{"formula": "Ta5B2P", "sg": "I4/mcm", "xc": "DFT (r2SCAN)", "bulk resistivity times mean free path along the axis where the product is largest [×10⁻¹⁶ Ω m²]": 27.1}
{"formula": "Al₅CuW₂", "sg": "#123", "xc": "DFT (r2SCAN)", "bulk resistivity times mean free path along the axis where the product is largest [×10⁻¹⁶ Ω m²]": 81.2}